Calculated properties

When ordered Cd<sub>0.5</sub>Hg<sub>0.5</sub>Se<sub>0.5</sub>Te<sub>0.5</sub> (space group Pmc2<sub>1</sub>, no. 26) is calculated with HSE06, the E<sub>form</sub> is -0.48 eV atom⁻¹.